Simulation summary

crystal, symmetry, system, method, G [GPa], Young's modulus E [GPa]
NaAlTiO4, "P2_1/m, No. 11", spin polarisation off, DFT (r2SCAN), 49, 126
EuIrIn4, "Cmcm, No. 63", -, DFT (r2SCAN), 30, 80
Li5Ho3(CN2)7, C2/m, -, r2SCAN+rVV10, 14, 39
Co2AlSi2, Cmcm, -, DFT (r2SCAN), 112, 281
MoMnB2, "I4_1md, No. 109", spin polarisation off, DFT (r2SCAN), 137, 359
TiNbS2, P-3m1, -, DFT-PBE, 105, 258
LuAuGe, F-43m, no spin, DFT (r2SCAN), 40, 105
RbSc(CO3)2, "R-3m, No. 166", spin polarisation off, DFT (r2SCAN), 29, 73
ZrCo3B2, "P6/mmm, No. 191", -, DFT (r2SCAN), 145, 367
ordered RuSe1.5S0.5, "P2_1, No. 4", -, r2SCAN+rVV10, 110, 270
Sr2Mg2Bi2O, "I4/mmm, No. 139", spin polarisation off, r2SCAN+rVV10, 33, 81
TiNiSi-type LaPtSn, -, -, r2SCAN+rVV10, 39, 103
UNbO4Cl2, "P-1, No. 2", -, r2SCAN+rVV10, 24, 59
LiEuBi, "Pnma, No. 62", -, DFT (r2SCAN), 27, 64
MAX-phase V2GeC, -, -, DFT (r2SCAN), 108, 273
SmNi4Ge, Cmmm, -, DFT-PBE, 61, 160
A15 V3Ga, "Pm-3n, No. 223", -, DFT-PBE, 20, 59
ScAuSi, "F-43m, No. 216", -, r2SCAN+rVV10, 53, 138
ZnTa2O6, P42/mnm, -, DFT (r2SCAN), 91, 237
V2CO, "R-3m, No. 166", spin polarisation off, DFT (r2SCAN), 124, 323
TaNiSi, Pnma, -, DFT (r2SCAN), 108, 281
Al(OH)F2, Cmm2, -, DFT (r2SCAN), 28, 73
ZrNb2B6, "P6/mmm, No. 191", -, DFT-PBE, 222, 522
RbTlRe2O8, "I-4, No. 82", -, r2SCAN+rVV10, 10, 27